When F in an interstitial position (F_i) in YAl3N4 (Cm, no. 8) (ordered phase of the alloy) is calculated with HSE06 (remark: the guest may have taken a host atom's site), the closest fluorine–aluminum distance, charge state +2 is 1.95 angstrom and the closest fluorine–aluminum distance, charge state +1 is 1.95 angstrom.

When Al3Li (Pm-3m, no. 221) (0.2 at% Li above stoichiometry) is calculated with RPBE + transition-state theory with r²SCAN vibrations (remark: the same calculation in r2SCAN missed its lab check on diffusion in compounds; a lower path may exist), the Ea of the net-transport (non-tracer) diffusivity of Li at 300 °C is 1.75 eV, the log₁₀(D / cm² s⁻¹) for net Li transport at 100 °C (non-tracer) is -22.7, the log₁₀(D / cm² s⁻¹) for net Li transport at 300 °C (non-tracer) is -15.1 and the log₁₀(D / cm² s⁻¹) for net Li transport at 400 °C (non-tracer) is -12.8.

When the reaction [C5H13O2Si]* + Ru(tmm)(CO)3 → [C5H13O2Si]Ru(tmm)(CO)2* + CO (Ru(tmm)(CO)3 = tricarbonyl(trimethylenemethane)ruthenium) at a full inhibitor layer of trimethoxy(propyl)silane (bound by Si(nPr)(OMe)3 → SiC5H13O2* + CH2O* + ½ H2; 2.0 per nm²) on pristine Mo(110) (1.54 nm² surface unit cell, gas-phase pressure of 10 Pa) is calculated with transition-state theory on rev-vdW-DF2//r²SCAN+rVV10 (remark: not checked against measurements; from a constrained structure, not a true saddle; the final products' energy is unknown; with estimated vibrations), the log₁₀ of the net reaction rate per surface site (s⁻¹) at 150 °C, side reactions ignored is -19.6, the log₁₀ of the net reaction rate per surface site (s⁻¹) at 250 °C, side reactions ignored is -16.5 and the log₁₀ of the net reaction rate per surface site (s⁻¹) at 350 °C, side reactions ignored is -14.3.

When the reaction Mo(CO)6 → Mo(CO)5* + CO at a full inhibitor layer of 2,2,6,6-tetramethyl-3,5-heptanedione (enol) (bound by Hthd + NH2* → C11H19O2* + NH3; 1.7 per nm²), less one molecule per cell, on amorphous Si3N4 with 4.3 NH2 and 4.3 NH per nm² (1.16 nm² cell) is calculated with r²SCAN+rVV10 (remark: one patch of a glass that a learned potential made; the reference layer relaxed to a lower form; the slab has a lower form), the length of the reacting Mo–N bond in the transition-state structure is 2.92 angstrom and the length of the reacting Mo–C bond in the transition-state structure is 2.92 angstrom.

We ran rev-vdW-DF2 on atomic Cl adsorbed on θ-TaN(0001), with a full layer of NH in the places of the next N (coverage of 1.12 nm⁻²) (remark: not checked against measurements; an idealized termination) and found that its adsorption energy, negative when adsorption is favourable is -2.48 eV and its adsorption energy relative to ½ Cl2 is -1.06 eV.

We ran r²SCAN+rVV10 on a free-standing HfO2 slab (parent phase: polar orthorhombic Pca21, orientation: (100), cation layers: 6) (c-axis polarization, substitution of 2 Cl for one O on both sides of the slab (1 per side, cell area 25 Å²)) (remark: not checked against measurements) and found that its distance between cation planes 1 and 2, counting inward from the surface (average of top and bottom faces) is 2.482 angstrom, its distance between cation planes 2 and 3, counting inward from the surface (average of top and bottom faces) is 2.595 angstrom and its distance between cation planes 3 and 4, counting inward from the surface (average of top and bottom faces) is 2.606 angstrom.

When [VO(H3SiO4)(OH)(H2O)3]+ (solvent: water) (distorted octahedral, singlet, ligand bound by 1 O, protonated at O ×3; ligand, in any protonation state: silicate) is calculated with ωB97M-V/SMD//B3LYP-D4 with no outer waters, the Wiberg index of the vanadium–oxygen bond to the ligand is 0.87, the V–oxo Wiberg bond index is 2.15, the Wiberg index W_V–OH is 1.03, the minimum V–water Wiberg bond order is 0.14 and the largest V–water Wiberg bond order is 0.30.

We ran transition-state theory on r²SCAN+rVV10 on one NO molecule in organosilicate glass (SiCOH) with CH2 as a quarter of its bridges (modelled as Si32C16O48H32) (at one cell's bottleneck, in a ring of 8 Si, 2 C and 6 O atoms, centred 1.35 Å from the nearest atom of the undisturbed glass, closest contact O to H 2.33 Å) (remark: not checked against measurements; the glass is a bond-switching model; the search can miss sites where the gas takes an electron or reacts; uncertain by an order of magnitude or more; a real film may be far more permeable) and found that its log₁₀[P/(mol m⁻¹ s⁻¹ Pa⁻¹)] (that cell, dilute gas, 25 °C) is -21.2, its log₁₀[P/(mol m⁻¹ s⁻¹ Pa⁻¹)] (that cell, dilute gas, 200 °C) is -18.9 and its log₁₀[P/(mol m⁻¹ s⁻¹ Pa⁻¹)] (that cell, dilute gas, 400 °C) is -17.7.